Calculated properties

formula & symmetry & method & result \\
\hline
Ba$_{2}$NiPd$_{3}$Sn$_{4}$ intermetallic & P-4m2 & r2SCAN & electrons per atom (filled shells, Ba 5p) 6.0; band centre from the Fermi level (filled shells, Ba 5p) -13.44 eV; electrons per atom (filled shells, Ni 3d) 9.0; band centre from the Fermi level (filled shells, Ni 3d) -1.44 eV; electrons per atom (filled shells, Pd 4d) 9.4; band centre from the Fermi level (filled shells, Pd 4d) -3.17 eV \\
Li2InAlF6 & Imm2 & r2SCAN & quadrupole coupling size (In) 78.2 MHz; highest NQR line (In) 12.0 MHz; field gradient Vzz (Al) 0.29 ×10²¹ V/m²; field gradient's asymmetry (Al) 0.25; quadrupole coupling size (Al) 1.04 MHz; highest NQR line (Al) 0.310 MHz \\
NiIrGa intermetallic & C2/m & r2SCAN & log moment slope with log volume 1.83; hydrostatic bulk modulus 227 GPa \\
alpha-CaAlF$_{5}$ & C2/c & r2SCAN & quadrupole coupling size (Al) 8.41 MHz; highest NQR line (Al) 2.26 MHz \\
PdTiSe4 & P2/m & r2SCAN+rVV10 & formation energy -0.7 eV per atom \\
cesium sodium zirconium bromide Cs$_{2}$NaZrBr$_{6}$ & Fm-3m & HSE06 & computed least direct gap 1.46 eV \\
rubidium tin phosphide Rb$_{2}$SnP$_{2}$ & Ibam & r2SCAN+rVV10 & electron mass (along c) 0.49 m_e; electron mass (along a) 2.4 m_e; electron mass (along b) 5.3 m_e \\
MoMn$_{2}$ intermetallic & Fd-3m & r2SCAN & field gradient Vzz (Mo) 2.70 ×10²¹ V/m²; field gradient's asymmetry (Mo) 0.03; quadrupole coupling size (Mo) 1.43 MHz; highest NQR line (Mo) 0.430 MHz; field gradient Vzz (Mn) 0.88 ×10²¹ V/m²; field gradient's asymmetry (Mn) 0.60 \\
AgPuH2Cl8 & P-1 & r2SCAN+rVV10 & electron density of states mass 6.4 m_e; effective density of conduction states at 300 K 4.1e+20 per cm³; distance to the next conduction band of its spin 0.56 eV; distance to the conduction bottom of the other spin 1.79 eV; hole mass 4.9 m_e; hole density of states mass 8.8 m_e \\
actinium ruthenium oxide Ac$_{3}$RuO$_{8}$ & C2/m & r2SCAN & computed band gap 0.3 eV \\
Cr$_{4}$AlGeC$_{2}$ & P-6m2 & r2SCAN & formation energy -0.1 eV per atom \\
sodium plutonium oxide Na$_{3}$PuO$_{4}$ & Cmmm & r2SCAN & net magnetic moment 0.0 μB per atom \\
calcium ytterbium bromide CaYbBr$_{4}$ & Cmmm & r2SCAN+rVV10 & energy above hull 18 meV/atom; cohesive energy 3.95 eV/atom; density 4.48 g/cm³; formation energy with spin-orbit coupling -2.197 eV/atom \\
neodymium cobalt germanide NdCoGe$_{3}$ & I4mm & r2SCAN & resistivity times mean free path along worst axis 22.4 ×10⁻¹⁶ Ω m² \\
lanthanum protactinium telluride LaPaTe$_{4}$ & P2$_{1}$/m & r2SCAN+rVV10 & mean Bader basin volume (La) 22.9 Å³; mean Bader basin volume (Pa) 22.7 Å³; mean Bader basin volume (Te) 37.1 Å³ \\
NaS3 & P21/c & r2SCAN & nearest neighbours (S–S) 1.97 Å; nearest neighbours (Na–S) 2.86 Å \\